Calculated properties

compound & system & method & remark & nuclear quadrupole interaction constant C_Q(¹¹⁵In) [MHz] \\
\hline
amorphous indium gallium zinc oxide with an atomic ratio of In:Ga:Zn = 2:2:1 & In atom (bonded to 5 O at 2.06 to 2.23 Å), melt-quench model no. 4, without defects & HSE06 on r²SCAN geometries & such values missed their lab check, which had only other elements; a learned potential made the glass; the sign means little, as η is near 1 & -162 \\